Q: What does r²SCAN give for A15 PtTi3?
A: The EFG Vzz (Ti) is 4.74 ×10²¹ V/m², the ηQ(Ti) is 0.00, the Ti NQCC (absolute value) is 28.3 MHz and the frequency of the uppermost Ti NQR line is 6.07 MHz.

Task: estimate the r²SCAN result for Ti2Hf4C3S3 (C2/c).
Answer: EFG Vzz (Ti) 1.47 ×10²¹ V/m², ηQ(Ti) 0.35, Ti NQCC (absolute value) 8.78 MHz and frequency of the uppermost Ti NQR line 1.86 MHz

Q: What does r²SCAN give for SrNiZn3 (Cmcm)?
A: The EFG Vzz (Sr) is -5.37 ×10²¹ V/m², the ηQ(Sr) is 0.27, the Sr NQCC (absolute value) is 39.6 MHz, the frequency of the uppermost Sr NQR line is 6.56 MHz, the EFG Vzz (Ni) is -4.40 ×10²¹ V/m² and the ηQ(Ni) is 0.16.

Q: What does r²SCAN give for Mg2Cr3TiS8 (R-3m)?
A: The EFG Vzz (Mg) is -0.027 ×10²¹ V/m², the ηQ(Mg) is 0.00, the Mg NQCC (absolute value) is 0.132 MHz, the frequency of the uppermost Mg NQR line is 0.040 MHz, the EFG Vzz (Cr) is -0.78 ×10²¹ V/m² and the ηQ(Cr) is 0.47.

Task: estimate the r²SCAN result for LaYS2F2 (P4mm).
Answer: EFG Vzz (La) 0.66 ×10²¹ V/m², ηQ(La) 0.00, La NQCC (absolute value) 3.30 MHz, frequency of the uppermost La NQR line 0.708 MHz, EFG Vzz (Y) 1.84 ×10²¹ V/m² and ηQ(Y) 0.00

Task: estimate the r2SCAN+rVV10 result for C4H10BrNO (P21/c).
Answer: EFG Vzz (O) -19.1 ×10²¹ V/m², ηQ(O) 0.84, O NQCC (absolute value) 11.8 MHz, frequency of the uppermost O NQR line 3.20 MHz, EFG Vzz (N) -1.98 ×10²¹ V/m² and ηQ(N) 0.92

Task: estimate the r²SCAN result for AlCuCa (Pbcm).
Answer: EFG Vzz (Ca) 1.54 ×10²¹ V/m², ηQ(Ca) 0.93, Ca NQCC (absolute value) 1.52 MHz, frequency of the uppermost Ca NQR line 0.296 MHz, EFG Vzz (Cu) 2.45 ×10²¹ V/m² and ηQ(Cu) 0.83

Q: What does r²SCAN give for AlHf2Ge3 (Amm2)?
A: The EFG Vzz (Al) is -2.04 ×10²¹ V/m², the ηQ(Al) is 0.03, the Al NQCC (absolute value) is 7.22 MHz and the frequency of the uppermost Al NQR line is 2.16 MHz.